First-principles data

VW₃Cr₂ [P4/mmm, no. 123]
functional: r²SCAN
modulus of rigidity: 120 GPa
Young modulus: 317 GPa
Poisson ratio (ν): 0.32
ρ_calc: 14.1 g/cc
bulk modulus (K): 286 GPa
universal anisotropy index A^U: 0.23

Cs₂AuI₆Br [I4/mmm, no. 139]
functional: r2SCAN+rVV10
absolute value of eQV_zz/h at the bromine nucleus: 568 MHz
maximum bromine nuclear quadrupole resonance (NQR) frequency: 284 MHz

Tb₂FeGa₈ [P4/mmm, no. 123]
functional: r²SCAN
intraband plasma frequency: 3.70 eV
√⟨v_F²⟩: 5.55 ×10⁵ m/s
interconnect figure of merit ρλ: 21.4 ×10⁻¹⁶ Ω m²
ħω_p,min: 3.55 eV
largest principal plasma frequency: 3.77 eV
figure of merit ρλ along the optimal transport axis: 20.6 ×10⁻¹⁶ Ω m²

LaOsSi₃ [I4mm, no. 107]
functional: r²SCAN
volume per atom: 18.4 Å3/atom